Computed values

[r2SCAN+rVV10] polar orthorhombic ZrO₂ whose cation sites are 6.25% Gd and 3.12% Si, with 1.56% of the O sites vacant to compensate, zero pressure, single Zr₂₉Gd₂SiO₆₃ SQS realization, uniform (no nucleation or domain walls) switching via Pbcm with through-plane O displacement past the cations (remark: 4f levels left out): transition-state volume per cation = 33.37 Å3, theoretical energy band gap (at the transition state) = 3.9 eV
[RPBE on r2SCAN+rVV10 geometries] one K atom on a substrate-free GaS single layer with an isolated S vacancy in the uppermost S plane (remark: the same calculation in r2SCAN+rVV10 missed its lab check): binding energy at the global-minimum site with respect to the free atom, positive if bound = 1.76 eV, energy at the most stable site relative to an adatom on the pristine sheet = -0.96 eV
[r2SCAN+rVV10] clean (110) surface of tungsten, reaction Hf(MeCp)2Me(OMe) → C14H19HfO* + H* (by C-H scission; Hf(MeCp)2Me(OMe) = methoxo(methyl)bis(methylcyclopentadienyl)hafnium) at a full inhibitor layer of aniline (bound by aniline → C6H6N* + ½ H2; 2.0 per nm²), lateral cell area: 1.48 nm² (remark: not checked against measurements): transition-state energy referenced to the reactants at infinite separation = -0.31 eV, barrier height measured from the adsorbed state = 0.82 eV, ΔETS = ETS(with inhibitor) − ETS(without inhibitor), best site on each surface = 2.63 eV, energy of the adsorbed products relative to the separated reactants = -1.18 eV
[PBEsol in Quantum ESPRESSO on r2SCAN+rVV10 geometries] a shorted capacitor of wurtzite Al0.67Sc0.33N (0001) between C-ended TaC(111) electrodes, 8 cation planes thick, ordered alloy with zigzag chains of the rarer cation, rock-salt TaC strained to fit the film, abrupt single-domain model (remark: not checked against measurements): out-of-plane electric field Ez inside the film (negative if antiparallel to P) = 2.2 MV/cm
[optB88-vdW//rev-vdW-DF2] reaction Pt(CH3)2(CO)2(g) + 2 SiH3Cl(g) → PtSi(s) + SiCl2(g) + 2 CO(g) + 3 H2(g) + 2 CH3(g) (remark: this method missed its lab check, putting depositions too far uphill): electronic contribution to the reaction energy = 3.98 eV, reaction free energy at 200 °C with each gas at 1 bar = 0.45 eV, reaction free energy at 300 °C with each gas at 1 bar = -0.19 eV, reaction free energy at 400 °C with each gas at 1 bar = -0.83 eV
[r2SCAN+rVV10] freestanding (100)-oriented ZrO₂ thin film 6 cation layers thick, cut from the ferroelectric orthorhombic Pca2_1 phase, bulk P along [001], NH₃ surface density of 2 per 26 Å² on each of the two faces (remark: not checked against measurements): average surface M–O_4c bond length = 2.26 angstrom, average q_Bader of surface O bound to 4 cations = -1.36 e
[r2SCAN] diamond cubic elemental silicon (space group Fd3̄m), N(Si)–Cᵢ complex, charge -1, C1 symmetry, local vibrational mode: the 5th highest of 5: ¹²C→¹³C isotope shift of the harmonic frequency for the defect's C atom = -16.8 cm-1, change in harmonic wavenumber when one silicon-28 atom 2.00 Å from the defect's carbon is replaced by silicon-30 = -2.1 cm-1
[PBEsol] (101) surface of α-cristobalite SiO₂ with 4.9 Q³ silanols/nm², band of the S-H stretch of SH bonded to Hf (one mode per cell) at the reacting site after the step O-HfCl3* + H2S → O-HfCl2(SH)* + HCl (earlier: HfCl4 binds at O-H and loses Cl as HCl), lateral cell size 1.6 nm² (remark: not checked against measurements; the product may have lower forms): integrated IR absorption intensity per cell, polarised along the surface normal = 0.0 km/mol
[transition-state theory with Eckart tunneling on ωB97M-V//ωB97X-D3(BJ)] gas-phase protolytic ligand exchange between TiI₄ and (CH₃)₃CNH₂ forming Ti((CH₃)₃CNH)I3 and HI (remark: this method missed its lab check on rates): log₁₀ reaction probability per collision (100 °C, high-pressure limit) = -11.6, log₁₀ reaction probability per collision (200 °C, high-pressure limit) = -10.3, log₁₀ reaction probability per collision (300 °C, high-pressure limit) = -9.5, log₁₀ reaction probability per collision (400 °C, high-pressure limit) = -8.9
[DLPNO-CCSD(T)/CBS//B3LYP-D4 plus ωB97M-V/SMD solvation with no outer waters and a literature proton hydration energy] acid ionization reaction C₄H₆NO₄⁻(aq) ⇌ H⁺(aq) + C₄H₅NO₄²⁻(aq), ligand, in any protonation state: iminodiacetate (remark: the same calculation in ωB97M-V/SMD missed its lab check; the method's mean absolute error on like measurements is 3.2 log units): acidity constant pK_a at 25 °C = 13.3
[ωB97M-V//r2SCAN+rVV10] Hf(OtBu)4 adsorbed on hydroxylated anatase TiO2(001), with 4.7 terminal OH per nm², coverage 0.39 per nm², reacted: HfC16H37O4 (with H from the surface, on O) (remark: not checked against measurements; the real surface's reconstruction is left out; other products may be lower): reactive adsorption energy E_ads vs. gas-phase adsorbate (more negative = stronger binding) = -1.73 eV
[r2SCAN] amorphous phase of In-Ga-Zn-O with 1:4:1 cation stoichiometry, O atom (bonded to 4 Ga; 3.57 Å from the defect) at interstitial H (charge -1; as a hydroxyl; nearest metals Ga at 2.4 Å, Ga at 2.4 Å, Ga at 2.4 Å, Ga at 2.5 Å and Ga at 2.8 Å) (remark: not checked against measurements; a learned potential made the glass; it may ionize in a larger cell; metals trap two of the electrons, and in HSE06 such forms are almost never as stable as charge +1; without the cell's charged background, about 0.2 eV higher per unit of positive charge; with the core hole its sign may differ): O 1s binding energy shift without final-state effects, relative to the O average in the defect-free film = 0.00 eV, defect-induced initial-state shift in the O 1s binding energy of the same atom = -0.41 eV
[PBEsol] ZrO₂:Be (6.25 cat%) in the monoclinic P21/c phase with compensating V_O on 3.12% of sites, zero external stress, random alloy modelled by one Zr₃₀Be₂O₆₂ SQS: tr(ε^S)/3 (static, relative) = 19.1, ε_min^S (static, smallest principal value) = 16.3, intermediate principal low-frequency dielectric constant at constant strain, ionic plus electronic = 19.7, maximum principal static dielectric constant, strain-clamped = 21.2
[LAK ΔSCF on r2SCAN geometries] amorphous phase of In-Ga-Zn-O with 4:1:1 cation stoichiometry, O atom (neighbours Ga at 1.90 Å (which has 4 O), In at 2.15 Å (5 O), In at 2.26 Å (5 O), In at 2.30 Å (6 O); 3.95 Å from the defect) at an O vacancy holding one H (charge +1; as H on metal; the missing O was bonded to 2 In, 1 Ga and 1 Zn; nearest metals In at 2.1 Å, Ga at 2.1 Å, In at 2.2 Å, Zn at 2.4 Å and Zn at 3.4 Å) (remark: not checked against measurements; a learned potential made the glass; without the cell's charged background, about 0.2 eV higher per unit of positive charge): O 1s BE shift vs. mean O BE of the defect-free film = 0.69 eV
[ωB97M-V/SMD//B3LYP-D4] H₃PO₄-assisted hydrolysis of the Si–N bond in the SiBN cluster model Si(NH₂)₃-NHBH₂ in aqueous solution, 3 further explicit waters, etchant at 1 mol/L (remark: this method missed its lab check): ΔEel(separated reactants → reactant complex) = -73.7 kJ mol⁻¹, product complex (PC) electronic energy relative to infinitely separated reactants = -179.9 kJ mol⁻¹
[harmonic transition-state theory on rev-vdW-DF2] reaction AlH(CH3)2* → AlH(CH3)* + CH3* on Al/Ni-terminated NiAl(110) precovered with 8.5 CO per nm², simulation cell of 0.94 nm² in the surface plane (remark: this method missed its lab check on clean surfaces' barriers): log10(k1/s⁻¹), forward step, T = 200 °C = 6.7, log10(k1/s⁻¹), forward step, T = 300 °C = 7.7, log10(k1/s⁻¹), forward step, T = 400 °C = 8.4
[RPBE//rev-vdW-DF2] elementary step (CH₃)₃CNH₂* + O* → CH₃C(CH₂)(CH₃)NH₂* + OH* on Ru(0001) (remark: not checked against measurements): reaction energy at infinite separation of the adsorbed species = 0.73 eV
[HSE06-D3(BJ)//r2SCAN+rVV10] amorphous Al2O3 with 7.2 OH per nm², reaction Hf(MeCp)2Me(OMe) → Hf(MeCp)2(OMe)* + Me* (Hf(MeCp)2Me(OMe) = methoxo(methyl)bis(methylcyclopentadienyl)hafnium), 2.22 nm² cell (remark: r2SCAN+rVV10 missed its lab check on barriers; one patch of a glass that a learned potential made; the slab has a lower form): transition-state energy referenced to the reactants at infinite separation = -0.42 eV
[r2SCAN] hexagonal PdLaSb (space group P6₃/mmc), at the r2SCAN equilibrium geometry (remark: without dispersion, so weakly bound layers or chains may lie too far apart; its Fermi surface is small, so slight doping could change this greatly): (ρ₀λ)_a, constant mean free path = 118 ×10⁻¹⁶ Ω m², (ρ₀λ)_c, constant mean free path = 330 ×10⁻¹⁶ Ω m², ρ·λ (constant-MFP model, with ρ taken as 3/Tr σ) = 150 ×10⁻¹⁶ Ω m²
[r2SCAN ΔSCF] monoclinic HfO2 (space group P21/c), Ti on Hf's site, charge 0, atom: O with 1 Ti at 1.89 Å and 2 Hf at 2.11 to 2.18 Å, 1.9 Å from the defect (remark: such values missed their lab check): ΔEB(O 1s) relative to the same site in the perfect lattice = 0.10 eV, O 1s BE shift referenced to the mean over O sites in the pristine host = -0.14 eV, O 1s BE shift due to initial-state effects, relative to the same lattice site in the pristine bulk = 0.42 eV, final-state term of the O 1s CLS (referenced to the equivalent site in the defect-free bulk) = -0.32 eV
[harmonic transition-state theory on rev-vdW-DF2] MoF₂* → MoF* + F* on Mo(110) precovered with 6.2 I/nm², simulation cell of 1.12 nm² in the surface plane (remark: this method missed its lab check on clean surfaces' barriers; the saddle has no imaginary mode on a rigid slab): log10(k1/s⁻¹), forward step, T = 200 °C = 7.7, log10(k1/s⁻¹), forward step, T = 300 °C = 8.6, log10(k1/s⁻¹), forward step, T = 400 °C = 9.3, 300 °C reverse rate constant per site at unit coverages, log10(k/s⁻¹) = 7.1
[r2SCAN+rVV10] polar Pca2₁ phase of HfO₂ with 3.12 cat.% Ca and compensating vacancies on 1.56% of O sites, (001) film, 0% epitaxial strain, one Hf₃₁CaO₆₃ SQS supercell: crystal volume per cation-sublattice site = 33.28 Å3, average anion off-centering along the polar direction, relative to the fluorite sites = 0.276 angstrom, mean biaxial stress (tension positive) = 0.0 GPa
[optB88-vdW//r2SCAN+rVV10] amorphous Si3N4 with 4.3 NH2 and 4.3 NH per nm², reaction N-H* + RuCpEt(CO)2 → N-Ru(C5H5)(CO)2* + C2H6 (RuCpEt(CO)2 = dicarbonyl(cyclopentadienyl)(ethyl)ruthenium), 1.16 nm² cell (remark: r2SCAN+rVV10 missed its lab check on barriers; its edge-sharing tetrahedra may be unusually reactive; one patch of a glass that a learned potential made; the slab has a lower form): barrier height measured from the adsorbed state = 2.09 eV, transition-state energy referenced to the reactants at infinite separation = 1.16 eV
[PBEsol] wurtzite-structure GaN containing 8.33 at.% magnesium and 8.33 at.% zirconium relative to total cations, (0001)-oriented film at -2% biaxial strain, single Ga₄₀Mg₄Zr₄N₄₈ special quasirandom structure, monodomain (remark: not checked against measurements): stiffness coefficient C11 = 327 GPa, stiffness coefficient C12 = 153 GPa, stiffness coefficient C13 = 111 GPa, stiffness coefficient C33 = 341 GPa, stiffness coefficient C44 = 73 GPa